DFT results

1. C9H7P3 (P-1), +1% biaxial strain in the (001) plane: r2SCAN+D3(BJ) cell volume per atom 13 A^3/atom
2. Mg₅Se₃Te₃Zn (No. 156): r2SCAN meta-GGA cell volume per atom 29 A^3/atom
3. Hf₄N₃ (No. 166): r2SCAN meta-GGA cell volume per atom 13 A^3/atom
4. P₂Se₆Sn₃ (No. 147): r2SCAN meta-GGA density 4.883 g/cm3, mean distance to the closest neighbouring atom 2.465 Å, length of lattice vector a 7.293 Å, c-axis lattice parameter 6.584 Å, avg. NN distance at the P site (3 neighbors) 2.275 Å
5. Fe₂S₂SeTe (No. 6), at 4 GPa: rMS-RPBEl cell volume per atom 16 A^3/atom
6. Cu₂Rh₃ (No. 166): DFT (PBEsol) (remark: without LO-TO splitting) highest phonon wavenumber at q = 0 (without LO–TO splitting) 262 cm-1
7. BiCs₄Cu₂P (No. 38): HSE06 hybrid DFT theoretical electronic band gap 1.6 eV
8. Ca₂LuO₆Sb (No. 12): MACE-MPA-0 (machine-learned potential) Hill shear modulus 72.70 GPa, VRH Young's modulus 185.1 GPa, Hill-averaged Poisson ratio 0.273, longitudinal wave velocity of the polycrystalline aggregate 6.263 km/s, transverse acoustic velocity v_T in polycrystalline form 3.500 km/s, Debye temperature from elastic constants 490.4 K
9. GeNi₄Si₃Zr₃ (No. 44): v2-sregTM density of electronic states g(E) within roughly 0.4 eV on either side of the Fermi level 0.410 states/eV per atom
10. Se₃Te₅Zr₄ (No. 8): PET-OMAD-S (machine-learned potential) (remark: doubtful: it includes the strain energy of another functional's geometry) ΔH_f -0.9 eV atom⁻¹
11. FeGa₃Rh₂ (No. 123): HSE06 hybrid DFT (remark: without LO-TO splitting) highest phonon wavenumber at q = 0 (without LO–TO splitting) 281 cm-1
12. Pd₂TiZr (No. 123): HSE06 hybrid DFT theoretical electronic band gap 0.0 eV
13. C₄Ge₃Si₃ (No. 44): GFN1-xTB (tight binding) theoretical electronic band gap 0.0 eV
14. β-oxygen (No. 166), at 1 GPa: rev-vdW-DF2 (remark: doubtful: the pseudopotential, basis or grid may have caused an error) cell volume per atom 16 A^3/atom
15. La₃N₃Ni₂P₂ (No. 139): r2SCAN meta-GGA theoretical electronic band gap 0.0 eV
16. NiV2Se6 (C2/m): rVV10 ΔH_f -0.5 eV atom⁻¹
17. zirconium ditelluride (No. 186): r2SCAN+D3(BJ) density of electronic states g(E) within roughly 0.2 eV on either side of the Fermi level 0.248 states/eV per atom, Hill shear modulus 15.92 GPa, VRH Young's modulus 39.51 GPa, C11 71.13 GPa, C12 14.82 GPa, C13 9.69 GPa
18. CaIrO3-type magnesium metagermanate, +2% biaxial strain in the (100) plane: RS-DDH E_onset (α = 10 μm⁻¹) 6.378 eV, power reflection coefficient at 589 nm 8.339 %, refractive index at 589 nm 1.812, k at 589 nm 0.000, refractive index at 193 nm 2.059, k at 193 nm 0.157 [experiment: unstrained MgGeO3 (phase not stated): refractive index 1.755 (at 589 nm, middle principal value)]
19. 1T-tantalum diselenide: HSE06 hybrid DFT theoretical electronic band gap 0.0 eV [experiment: TaSe2 (2H, P63/mmc): band gap 0 eV (a metal, no gap)]
20. AgCu2AsSe4 (I-42m): PBEsol+D3(BJ) density of electronic states g(E) within roughly 0.2 eV on either side of the Fermi level 0.145 states/eV per atom
21. AuBa₂N (No. 63), -1% biaxial strain in the (001) plane: r2SCAN meta-GGA cell volume per atom 27 A^3/atom
22. MgPb₃S₆Sn₂ (No. 156): r2SCAN meta-GGA cell volume per atom 24 A^3/atom
23. CoGeLa (No. 129), spins alternating (001) planes: DFT (PBEsol) theoretical electronic band gap 0.0 eV
24. C₂Ga₂NbZr₃ (No. 187): OFR2 (remark: doubtful: it includes the strain energy of another functional's geometry) ΔH_f -0.8 eV atom⁻¹